Calculated properties

amorphous In-Ga-Zn-O (In:Ga:Zn = 1:2:1), O atom (bonded to 1 In and 2 Ga at 1.80 to 2.11 Å), undefected host, quenched structure no. 3 by r²SCAN (remark: such values missed their lab check; a learned potential made the glass) → C_Q (e²qQ/h) of ¹⁷O 4.72 MHz, η_Q 0.69
gas-phase reaction CH2CNH → CH2CN + H by a collision-limit estimate on r2SCAN-D4//PBE0-D3(BJ) with Lindemann falloff (remark: not checked against measurements) → common logarithm of an upper bound to k in s⁻¹ at 300 °C, N2 bath gas at 100 Pa -11.9
amorphous SiO2 with 2.1 OSiMe3 and 2.1 OH per nm², band of the rock of CH3 bonded to Si (mixed with the antisymmetric Si-C stretch of CH3 bonded to Si; motion of the slab's own bonds; the 3rd highest in wavenumber of 3 such; 10 modes per cell), 1.5 nm² cell by rev-vdW-DF2 (remark: not checked against measurements; one small patch, and a learned potential made the glass; less sure, as it couples to atoms that were held) → IR intensity per cell with the field normal to the surface 15 km/mol
dangling bond on an N atom bonded to two Si, near Si3N4/polar-Al0.25Ga0.75N interfaces, 3.3 Å into the amorphous Si3N4 from interface 2, the N face, (000-1), of Al0.25Ga0.75N against Si3N4, total charge +1, reaction: N-H + H on an anion → bare N + H2 by HISS (remark: one path at one site in one model; the bonds that change differ from those named; an end point may not be fully relaxed; more than one step, with one saddle converged; a lower spin state wasn't relaxed; not checked against measurements) → transition state (TS) energy with the zero set at the non-interacting neutral dangling bond, gas-phase H2 and Al0.25Ga0.75N valence-band-edge hole -1.68 eV
amorphous Ta2O5 with 4.7 OH per nm², reaction MoCl5 → MoCl4* + Cl* at a full inhibitor layer of aniline (bound by aniline + OH* → C6H6N* + H2O; 3.9 per nm²), 1.27 nm² cell by r2SCAN+rVV10 (remark: not checked against measurements; one patch of a glass that a learned potential made; other bonds change too; the slab has a lower form) → reaction energy with the products still adsorbed, referenced to the separated reactants 0.34 eV
adlayer of RuCp on Ru(10-11), periodic surface cell of 0.93 square nanometres by RPBE//rev-vdW-DF2 (remark: not checked against measurements) → integral formation energy per adsorbate at 1.1 nm⁻², Ru(s)/CH4(g)/H2(g) references 5.54 eV, integral formation energy per adsorbate at 2.2 nm⁻², Ru(s)/CH4(g)/H2(g) references 5.71 eV, integral formation energy per adsorbate at 3.2 nm⁻², Ru(s)/CH4(g)/H2(g) references 5.97 eV, integral formation energy per adsorbate at 4.3 nm⁻², Ru(s)/CH4(g)/H2(g) references 6.86 eV
SiH3SiH adsorbate on NbSi2(10-12), Si-terminated by rev-vdW-DF2 (remark: this method missed its lab check) → ΔE_f [SiH4(g)/H2(g) reference] -1.33 eV
amorphous phase of CaMgSi2O6, reaction Ca-O + H2O → Ca-OH + H-O of one molecule with one Ca-O bond, at one 2.36 Å bond picked as typical, with the attacked Ca bonded to 6 O, and the leaving O to 1 Si, 1 Mg and 1 Ca at angles of 104° and 129° to the bond by r2SCAN+rVV10 (remark: this method missed its lab check on reaction energies; a learned potential made the glass; other bonds change too; the search is unsure in glasses with a metal; the attacked bond doesn't fully break) → ΔG_rxn (25 °C, each gas at 1 bar) 1.20 eV, ΔG_rxn (400 °C, each gas at 1 bar) 1.84 eV, ΔG_rxn (900 °C, each gas at 1 bar) 2.66 eV
antipolar orthorhombic (Pbca) HfO2 with Si on 3.12% of the cation sites, stress-free, one quasi-random Hf31SiO64 cell by r2SCAN+rVV10 → effective coordination number around Si 4.7, mean bond distance of Si to its bonded neighbours 1.771 Å, effective coordination number around Hf 6.8, mean bond distance of Hf to its bonded neighbours 2.132 Å, effective coordination number around O 3.3, mean bond distance of O to its bonded neighbours 2.109 Å
a-SiCN:H with 21 at.% H (modeled as Si46N32C26H28), one triplet O2 molecule, transition-state geometry, one cell's bottleneck, ring composition 8 Si, 4 C, 4 N, center 1.68 Å from the nearest unperturbed host atom, shortest guest–host distance 1.87 Å (O–H) by r2SCAN+rVV10 (remark: the glass is a bond-switching model; the search can miss sites where the gas takes an electron or reacts; for the intact gas, which may also react with the glass) → maximum guest harmonic frequency in the frozen-host approximation 1440 cm⁻¹, 2nd highest harmonic normal-mode frequency of the gas species with the glass network fixed 310 cm⁻¹, 3rd highest harmonic frequency from the guest-only partial Hessian 280 cm⁻¹, harmonic wavenumber ν̃ of the 4th highest guest mode in a rigid glass matrix 160 cm⁻¹, harmonic wavenumber ν̃ of the 5th highest guest mode in a rigid glass matrix 130 cm⁻¹
the reaction CH2CH(O)CHC* + O* → CHCH(O)CHC* + OH* on Ir(111) by rev-vdW-DF2 (remark: this method missed its lab check; a much lower path may exist) → E_act vs. separately adsorbed reactants 1.50 eV
amorphous TiO2 with 4.1 OH per nm², reaction Si(nPr)(OMe)3 → Si(nPr)(OMe)2* + OMe* (Si(nPr)(OMe)3 = trimethoxy(propyl)silane), 1.46 nm² cell, gas at 10 Pa by transition-state theory on r2SCAN+rVV10 (remark: this method missed its lab check on sticking probabilities; one patch of a glass that a learned potential made; the product can fall back, so it assumes a further step that takes 1 s) → log10 of the net turnover frequency in s⁻¹ at 150 °C, neglecting competing reactions 0.9, log10 of the net turnover frequency in s⁻¹ at 250 °C, neglecting competing reactions -2.4, log10 of the net turnover frequency in s⁻¹ at 350 °C, neglecting competing reactions -4.8, log10 of the net turnover frequency in s⁻¹ at 450 °C, neglecting competing reactions -6.4